Computed values

Q: What does r²SCAN give for trigonal Ta2NbFe8Ga in P3m1?
A: The V_zz at the Nb nucleus is -0.49 ×10²¹ V/m², the asymmetry parameter of the electric field gradient at Nb is 0.00, the Nb quadrupolar coupling constant C_Q (absolute value) is 3.80 MHz, the frequency of the uppermost Nb NQR line is 0.633 MHz, the V_zz at the Ga nucleus is -0.20 ×10²¹ V/m² and the asymmetry parameter of the electric field gradient at Ga is 0.00.

Q: What does r²SCAN give for rhombohedral YMg2Au2Zn2 in R-3m?
A: The V_zz at the Y nucleus is -0.41 ×10²¹ V/m², the asymmetry parameter of the electric field gradient at Y is 0.00, the V_zz at the Mg nucleus is -0.32 ×10²¹ V/m², the asymmetry parameter of the electric field gradient at Mg is 0.00, the Mg quadrupolar coupling constant C_Q (absolute value) is 1.54 MHz and the frequency of the uppermost Mg NQR line is 0.461 MHz.

Q: What does r²SCAN give for monoclinic TlCoMnSe3 in P21/m?
A: The V_zz at the Mn nucleus is 1.63 ×10²¹ V/m², the asymmetry parameter of the electric field gradient at Mn is 0.57, the Mn quadrupolar coupling constant C_Q (absolute value) is 13.0 MHz and the frequency of the uppermost Mn NQR line is 3.70 MHz.

Q: What does r2SCAN+rVV10 give for trigonal CsBiHgBr6 in P312?
A: The V_zz at the Cs nucleus is -3.25 ×10²¹ V/m², the asymmetry parameter of the electric field gradient at Cs is 0.00, the Cs quadrupolar coupling constant C_Q (absolute value) is 0.270 MHz, the frequency of the uppermost Cs NQR line is 0.058 MHz, the V_zz at the Bi nucleus is -1.00 ×10²¹ V/m² and the asymmetry parameter of the electric field gradient at Bi is 0.00.

Q: What does r²SCAN give for orthorhombic V6Cr5Si in Immm?
A: The V_zz at the Si nucleus is 0.52 ×10²¹ V/m² and the asymmetry parameter of the electric field gradient at Si is 0.63.

Task: estimate the r²SCAN result for CsGd(NH2)4 in Cc.
Answer: V_zz at the Cs nucleus 7.80 ×10²¹ V/m², asymmetry parameter of the electric field gradient at Cs 0.34, Cs quadrupolar coupling constant C_Q (absolute value) 0.647 MHz, frequency of the uppermost Cs NQR line 0.137 MHz, V_zz at the Gd nucleus -4.42 ×10²¹ V/m² and asymmetry parameter of the electric field gradient at Gd 0.92

Q: What does r²SCAN give for orthorhombic CaCo2PtSi2 in Imma?
A: The V_zz at the Ca nucleus is 2.02 ×10²¹ V/m², the asymmetry parameter of the electric field gradient at Ca is 0.26, the Ca quadrupolar coupling constant C_Q (absolute value) is 1.99 MHz, the frequency of the uppermost Ca NQR line is 0.423 MHz, the V_zz at the Co nucleus is 3.84 ×10²¹ V/m² and the asymmetry parameter of the electric field gradient at Co is 0.23.

Q: What does r2SCAN+U give for MnSeO4 in Pmn21?
A: The V_zz at the Mn nucleus is 3.03 ×10²¹ V/m², the asymmetry parameter of the electric field gradient at Mn is 0.70, the Mn quadrupolar coupling constant C_Q (absolute value) is 24.2 MHz, the frequency of the uppermost Mn NQR line is 6.73 MHz, the V_zz at the Se nucleus is -4.22 ×10²¹ V/m² and the asymmetry parameter of the electric field gradient at Se is 0.04.

Q: What does r²SCAN give for monoclinic RbPbNbO4 in P21/m?
A: The V_zz at the Nb nucleus is 3.02 ×10²¹ V/m², the asymmetry parameter of the electric field gradient at Nb is 0.82, the Nb quadrupolar coupling constant C_Q (absolute value) is 23.3 MHz and the frequency of the uppermost Nb NQR line is 3.67 MHz.

Task: estimate the r²SCAN result for cubic thallium dodecahydro-closo-dodecaborate in Fm-3.
Answer: V_zz at the Tl nucleus 0.00 ×10²¹ V/m², V_zz at the B nucleus -0.73 ×10²¹ V/m², asymmetry parameter of the electric field gradient at B 0.11, B quadrupolar coupling constant C_Q (absolute value) 0.721 MHz, frequency of the uppermost B NQR line 0.361 MHz and V_zz at the H nucleus 1.95 ×10²¹ V/m²

Q: What does r²SCAN give for Sc6PS4 in Cmcm?
A: The V_zz at the P nucleus is 4.10 ×10²¹ V/m² and the asymmetry parameter of the electric field gradient at P is 0.56.

Task: estimate the r²SCAN result for tetragonal Co2MoAl in P4/mmm.
Answer: V_zz at the Co nucleus 0.89 ×10²¹ V/m², asymmetry parameter of the electric field gradient at Co 0.00, Co quadrupolar coupling constant C_Q (absolute value) 9.05 MHz, frequency of the uppermost Co NQR line 1.94 MHz, V_zz at the Mo nucleus 2.79 ×10²¹ V/m² and asymmetry parameter of the electric field gradient at Mo 0.00